Compound & Symmetry & Theory & Enthalpy of mixing ΔH_mix from the Pmn21 end members Li3VO4 and Li3PO4 [meV per atom] \\
\hline
Li6VPO8 & Pm & PBEsol & 2.516 \\